DFT results

Task: estimate the DFT-PBEsol result for Nb₂LiNaO₆ (space group R3) (remark: doubtful: it includes the strain energy of another functional's geometry).
Answer: mixing energy relative to LiNbO₃ and NaNbO₃ in the R3c structure 15.25 meV per atom

Q: What does DFT-PBEsol give for Nb₄Li₃NaO₁₂ (space group R3)?
A: The mixing energy relative to LiNbO₃ and NaNbO₃ in the R3c structure is 14.05 meV per atom.